First-principles data

crystal, system, method, remark, result
"fluorinated β-Ga2O3(010), with 11.6 F per nm²", "ligand transfer F* + Hhfac → hfac* + HF, which hands hfac to a top Ga atom (originally bonded to 3 F and 2 O), 1.37 nm² cell", RPBE//r2SCAN+rVV10, "r2SCAN+rVV10 missed its lab check on barriers; a lower path may exist; a more strongly bound state lies off this path; the surface is metastable, as it has a lower form", "maximum energy climb along the path through desorption, from any state to a later one 0.98 eV"
hydroxyl-covered α-Al2O3(0001) surface bearing 15.3 bridging OH groups nm⁻², "reaction O-H* + Cu(hfac)2 → O-Cu(hfac)* + Hhfac (first ligand exchange), 1.37 nm² cell", r2SCAN+rVV10, this method missed its lab check on barriers, "overall barrier height, largest energy difference between any state and a later, higher one, counting desorption 2.31 eV"
LaF3(0001), "ligand transfer F* + AlCl(CH3)2 → Cl* + AlF(CH3)2, which hands Cl to a top La atom (originally bonded to 9 F; already with 1 Cl in place of as many F), 1.33 nm² cell", ωB97M-V//r2SCAN+rVV10, r2SCAN+rVV10 missed its lab check on barriers; a higher saddle may lie on the way; a lower path may exist; a more strongly bound state lies off this path; other bonds change too; the ligand ends on another atom; the products lie above the transition state; the saddle covers only part of the step; the saddle may be that of another motion, "maximum energy climb along the path through desorption, from any state to a later one 1.44 eV"
uncovered GaAs (110) crystal face, "etch step (*As)2(*AsH)GaCl → the surface without it + GaCl(g) (GaCl leaving; once the site has reacted with 1 HCl), 1.35 nm² cell", RPBE//r2SCAN+rVV10, not checked against measurements; a spin crossing wasn't calculated; it's only for a move to another site; the saddle may be that of another motion, overall activation barrier including desorption (largest uphill energy difference from any state to a later one) 2.13 eV
N migration toward the surface in the Mo/Si-terminated tetragonal MoSi2(110) slab, "the most weakly bound atom of an adsorbed layer of 5.6 N atoms/nm² (3 per cell), with the others left on the surface, from its most stable site 2.15 to 4.3 Å deep to that up to 2.15 Å deep", BEEF-vdW on rescaled rev-vdW-DF2 geometries, not checked against measurements, overall ΔE‡ (no ZPE correction) 0.53 eV
inward diffusion of N at the Si-terminated C49-TiSi2(021) surface, "axes a < c < b, 1.2 N atoms/nm², from its most stable site on the surface to that up to 2.37 Å deep", BEEF-vdW on rescaled rev-vdW-DF2 geometries, not checked against measurements; the real surface would probably be partly covered by its own adatoms, overall ΔE‡ (no ZPE correction) 2.59 eV
hydroxylated anatase TiO2(001) with 4.7 terminal OH/nm², "reaction O-Ti(NMe2)3* → O-Ti(NMe2)(NMeCH2)* + HNMe2 (hydrogen transfer between ligands; following O-H* + Ti(NMe2)4 → O-Ti(NMe2)3* + HNMe2; the grafted Ti is bonded to one O of the surface), 1.28 nm² cell", HSE06-D3(BJ)//r2SCAN+rVV10, "not checked against measurements; the path ends above the lowest product, and the step's own rise may be far lower; the starting surface has a lower form", "overall barrier height, largest energy difference between any state and a later, higher one, counting desorption 2.34 eV"
inward diffusion of O at the Si/Ti-terminated Ti5Si3(0001) surface, "2.1 O atoms/nm², from its most stable site up to 2.15 Å deep to that 2.15 to 4.3 Å deep", BEEF-vdW on rescaled rev-vdW-DF2 geometries, not checked against measurements, overall ΔE‡ (no ZPE correction) 2.59 eV